We ran PBEsol on CuFePt in Imm2, no. 44 and found that its theoretical bandgap is 0.00 eV.

We ran PBEsol on CuIn4Ni (101) in P4/mmm, no. 123 (thickness t = 3.6 Å) and found that its DOS within ~0.2 eV of EF is 0.610 states/eV per atom.

We ran rev-vdW-DF2 on a S_Se center (site 5 of 7) in ScSe7Y4 in Cm, no. 8 (on 1 of 21 sublattice sites) (remark: doubtful: it includes the strain energy of another functional's geometry) and found that its substitution energy E_sub is -0.59 eV.

When CoPdZr4 (101) in P4/mcc, no. 124 (thickness t = 8.3 Å) is calculated with r2SCAN+rVV10, the surface energy is 2.05 J m⁻².